DFT results

Sc-Zr compound Sc3Zr (space group Pmm2) | PET-OMAD-S (machine-learned potential) (remark: without LO-TO splitting) | maximum zone-center phonon frequency (no LO-TO splitting) 201 cm^-1
Ti-Ag-Cu-Ga compound Ti2AgCuGa2 (space group P-6m2), P = 12 GPa | DFT (r2SCAN) (remark: without LO-TO splitting) | maximum zone-center phonon frequency (no LO-TO splitting) 311 cm^-1